At the revPBE level, SbB3N4 (P-6m2) shows a density of states within about 0.2 eV of the Fermi energy of 0.293 states/eV per atom. At the r2SCAN meta-GGA level, wurtzite AlAs (P63mc) (+3.6% biaxial strain in the (10-10) plane, other dimensions held) shows a strain energy per atom of 31.86 meV per atom and an average in-plane stress (σ_xx + σ_yy)/2 (tensile > 0) of 5.739 GPa. At the DFT (PBEsol) level, hafnium oxysulfide (P213) shows a volume per atom of 14.9 Å³ per atom. According to PET-OMat-S (machine-learned potential), PdCo3GeSi3 (R3) has a c44 of 70.02 GPa, a Poisson's ratio from the Hill-averaged bulk and shear moduli of 0.325, an isotropic aggregate V_P of 6.061 km/s, a S-wave velocity of the polycrystalline material of 3.085 km/s and a Debye temperature from elastic wave velocities of 448.2 K.